DFT results

RPBE//rev-vdW-DF2 predicts that dissociation of adsorbed CHNH2 into CNH2* and H* on Al-terminated Al3Ta(110) (remark: not checked against measurements) has a reaction energy (each species adsorbed separately) of 0.82 eV.
HSE06 on r²SCAN geometries gives a Ga atom (bonded to 4 O; 3.26 Å from the defect) at interstitial H (charge -1; as a hydroxyl; nearest metals Ga at 2.4 Å, Ga at 2.5 Å, Ga at 2.9 Å, In at 3.1 Å and Ga at 3.3 Å) in a-In–Ga–Zn–O with cation ratio In:Ga:Zn = 1:4:1 (remark: such values missed their lab check; a learned potential made the glass; metals trap two of the electrons, and in HSE06 such forms are almost never as stable as charge +1) a quadrupole coupling C_Q of ⁷¹Ga of -11.8 MHz.
transition-state theory on rev-vdW-DF2//r²SCAN+rVV10 predicts that the reaction Ru(dmpd)2 → C14H21Ru* + H* (by C-H scission; Ru(dmpd)2 = bis(2,4-dimethylpentadienyl)ruthenium) at a full inhibitor layer of (dimethylamino)trimethylsilane (bound by SiMe3(NMe2) → SiC5H14N* + ½ H2; 1.9 per nm²) on bare Ru(0001) (1.57 nm² cell, gas at 10 Pa) (remark: not checked against measurements; an unconfirmed saddle; the inhibitors move aside, over an unknown barrier; with estimated vibrations) has a Arrhenius activation energy of the reaction from the adsorbed state (250 °C) of 0.79 eV, a log10 of the rate constant of the reaction from the adsorbed state in s⁻¹ (250 °C) of 4.7, a log10 of the reverse rate constant in s⁻¹ (250 °C) of 5.8 and a log10 of the reaction probability per collision (250 °C) of -13.9.
DD-PBE0 gives single hydrogen atom at an oxygen vacancy site in amorphous In-Ga-Zn oxide, cation ratio In:Ga:Zn = 1:3:6 (averaged over sites) (remark: a learned potential made the glass; not checked against measurements) a lowest single-hop barrier (charge +1, from H on metal to a hydroxyl) of 1.32 eV and a lowest single-hop barrier (charge +1, H moves among the metals) of 1.49 eV.
transition-state theory on r²SCAN+rVV10 predicts that the reaction Si-H + HF → Si-F + H2 of one molecule with one Si-H bond in amorphous hydrogenated silicon carbonitride (a-SiCN:H) containing 39 at.% hydrogen (Si36N22C28H54 model) (one 1.5 Å bond chosen for a low-energy saddle point, first coordination shell 1 H + 2 N + 1 C around the attacked Si and 1 Si around the leaving H) (remark: not checked against measurements; the glass is a bond-switching model; the highest of 2 saddles; no tunnelling or back reaction) has a log10 of the prefactor in s⁻¹ (including the zero-point term, 900 °C) of 14.4.
r²SCAN on r²SCAN+rVV10 geometries predicts that an N atom (in C6H18HfN3; bonded to 2 C and Hf) of the adsorbed product of the step Hf(NMe2)4 → Hf(NMe2)3* + NMe2* on bare W(110) (coverage 0.88 per nm²) (remark: the product may have lower forms) has a Bader charge of N (ground state) of -1.30 e.
HSE06 on r²SCAN geometries predicts that an In atom (bonded to 6 O; 2.61 Å from the defect) at interstitial H (charge +1; as a hydroxyl; nearest metals Zn at 2.4 Å, Ga at 2.5 Å, In at 2.6 Å, In at 2.9 Å and Ga at 3.0 Å) in amorphous In-Ga-Zn oxide (In:Ga:Zn = 3:2:1) (remark: such values missed their lab check, which had only other elements; a learned potential made the glass) has a quadrupole coupling C_Q of ¹¹⁵In of -152 MHz.
r²SCAN gives solute Cu atoms in TiN (Fm-3m, no. 225) (rich limits from the elemental reference phases or the onset of spontaneous vacancy formation, neglecting secondary compound phases) (remark: this method missed its lab check) an equilibrium activation energy of diffusion by Ti vacancies, from its most stable site (Ti-rich) of 5.37 eV, an equilibrium activation energy of diffusion by N vacancies, from its most stable site (Ti-rich) of 2.87 eV, an equilibrium activation energy of diffusion by Ti vacancies, from its most stable site (N-rich) of 2.94 eV and an equilibrium activation energy of diffusion by N vacancies, from its most stable site (N-rich) of 9.31 eV.
r²SCAN ΔSCF on r²SCAN+rVV10 geometries predicts that an O atom (bonded to N and Si of the surface) of adsorbed atomic O on amorphous Si3N4 with 4.3 NH2 and 4.3 NH per nm² (coverage 0.86 per nm²) (remark: not checked against measurements; one small patch, and a learned potential made the glass; the surface is metastable, as it has a lower form; a bond of the surface opens) has an initial-state part of the O 1s shift (relative to O bonded to 2 H in gaseous H2O) of -0.59 eV.
LAK on r²SCAN geometries predicts that an O atom (bonded to 2 In, 1 Ga and 1 Zn; 2.74 Å from the defect) at an O vacancy holding one H (charge +1; as H on metal; the missing O was bonded to 1 In and 3 Zn; nearest metals Zn at 1.9 Å, In at 1.9 Å, Zn at 2.0 Å, Zn at 3.1 Å and Zn at 3.2 Å) in low-density a-InGaZnO4 (ρ = 4.75 g/cm³) (remark: such values missed their lab check; a learned potential made the glass) has a quadrupole coupling C_Q of ¹⁷O of 3.21 MHz.
RPBE predicts that the coincidence interface of tetragonal WSi2(110) with N-terminated TiN(111) (4:9 surface unit cells, twist angle 0.2°, in-plane strain in TiN of 1.2% and 0.4%) (remark: the same calculation in r2SCAN missed its lab check; an idealized interface; a lower structure may exist) has a work of adhesion of 1.96 J/m² and a work of separation (each face keeping its interfacial atoms) of 2.57 J/m².
ωB97M-V//ωB97X-D3(BJ) gives the gas-phase protolysis Al(CH3)3 + CH3OH → Al(CH3O)(CH3)2 + CH4 (remark: this method missed its lab check on activation energies) an activation enthalpy at 298 K (from separated reactants, singlet path) of -21.6 kJ/mol.
HSE06 on r²SCAN geometries predicts that an O atom (bonded to 1 Ga and 2 Zn at 1.80 to 1.93 Å) in Ga-Zn-O in the amorphous phase (Ga:Zn at. ratio 1:2) (defect-free, melt-quenched sample 1) (remark: such values missed their lab check; a learned potential made the glass) has a quadrupole coupling C_Q of ¹⁷O of 5.38 MHz.
r²SCAN predicts that a boron-on-arsenic substitution in CuAu-I AlGaAs2 (alloy with ordered site occupancies) has a Bader charge of the B atom (defect charge -1) of -1.79 e and a Bader charge of the B atom (defect charge -2) of -1.83 e.
r²SCAN predicts that carbon in an interstitial position in monoclinic ZrO2 (P2_1/c, no. 14) (net charge +2 e) (remark: such values missed their lab check, which had only other elements) has an initial-state Zr 3d binding-energy shift from the perfect crystal (one atom 2.4 Å from the defect's centre) of 0.06 eV, an initial-state Zr 3d binding-energy shift from the perfect crystal (one atom 2.6 Å from the defect's centre) of 0.65 eV, an initial-state Zr 3d binding-energy shift from the perfect crystal (one atom 2.9 Å from the defect's centre) of 0.49 eV, an initial-state Zr 3d binding-energy shift from the perfect crystal (one atom 3.0 Å from the defect's centre) of 0.48 eV and an initial-state Zr 3d binding-energy shift from the perfect crystal (mean over 2 atoms 3.3 Å from the defect's centre) of 0.56 eV.
ωB97M-V//ωB97X-D3(BJ) predicts that the gas-phase dissociative ionization e⁻ + SnEt2Cl → SnEtCl⁺ + C2H5 + 2 e⁻ (remark: not checked against measurements) has a thermochemical threshold energy at 0 K of 9.36 eV.
r²SCAN-D4//ωB97X-D3(BJ) predicts that the gas-phase dissociation TiEt → Ti + C2H5 (remark: not checked against measurements; a ground state's spin is unsure) has a bond dissociation energy at 0 K of 2.51 eV.
harmonic transition-state theory on RPBE//rev-vdW-DF2 predicts that the surface reaction BCl3_ads → BCl2_ads + Cl_ads on single-crystal Co(0001) has a log10 of the forward rate constant in s⁻¹ (200 °C) of 11.8, a log10 of the forward rate constant in s⁻¹ (300 °C) of 11.9, a log10 of the forward rate constant in s⁻¹ (400 °C) of 12.1, a log10 of the backward rate constant in s⁻¹ (300 °C, per site at unit coverages) of 7.1 and a log10 of the reaction probability per collision from the gas (300 °C) of -5.0.
scalar-relativistic ωB97M-V predicts that a free pair of neutral cadmium and iridium atoms (energies in the center-of-mass system, classical scattering by the repulsive branch of the lowest state identified) (remark: not checked against measurements) has a momentum-transfer cross section (at 100 eV) of 5.49 Å², a momentum-transfer cross section (at 300 eV) of 3.58 Å², a momentum-transfer cross section (at 1000 eV) of 2.08 Å² and a momentum-transfer cross section (at 3000 eV) of 1.18 Å².
LAK with a full core hole on r²SCAN geometries gives an O atom (neighbours Zn at 1.95 Å (which has 5 O), In at 2.14 Å (5 O), In at 2.26 Å (5 O), In at 2.28 Å (5 O)) in a-In–Ga–Zn–O with cation ratio In:Ga:Zn = 4:2:3 (defect-free quenched configuration #3, spectral broadening 1 eV, measured ZnO peak used as the energy calibration standard) (remark: such values missed their lab check; a learned potential made the glass) an onset of the O K-edge absorption (where the cross-section reaches 0.25 Mb) of 531.60 eV, a centroid of the O K-edge absorption (over 528 to 548 eV) of 538.33 eV, a peak energy of the O K-edge absorption (1st of 4 peaks) of 533.2 eV, a peak energy of the O K-edge absorption (2nd of 4 peaks) of 534.6 eV, a peak energy of the O K-edge absorption (3rd of 4 peaks) of 537.2 eV and a peak energy of the O K-edge absorption (4th of 4 peaks) of 542.0 eV.
DFT-LDA predicts that layered hexagonal (held flat) AlN with Mg on 4.17% of the cation sites and Sn on 4.17% of the cation sites (stress-free, one quasi-random Al44Mg2Sn2N48 cell) (remark: not checked against measurements) has an energy relative to the wurtzite phase of 189.7 meV per formula unit.
optB88-vdW on rev-vdW-DF2 geometries predicts that an ordered monolayer of the thiol C12H23F3S (R-SH → RS* + ½ H2, R = 12,12,12-trifluorododecyl) on bare Mo(110) (3.58 molecules per nm², 1 per cell) (remark: this kind of calculation missed its lab check; such changes were mostly too negative; noisy by about 0.05 eV) has a change in work function on coating of -0.77 eV.
ωB97M-V//ωB97X-D3(BJ) gives the gas-phase dissociation MoO2EtCl → Mo(O)EtCl + O (remark: not checked against measurements; a ground state's spin is unsure) a bond dissociation energy at 0 K of 6.17 eV.
RPBE//rev-vdW-DF2 gives the reaction CH3CCH* → CH3CC* + H* on Ru/Si-terminated CsCl-type RuSi(110) (remark: not checked against measurements) a reaction energy (each species adsorbed separately) of 0.33 eV.